Compound	Space group	Case	Method	Dual-sign Seebeck coefficient at 600 K [μV K⁻¹]
rhombohedral Cl6 Cu1 K2 Rh1	R-3, #148	temperature: 600, doping: 20	DFT (r2SCAN)	-125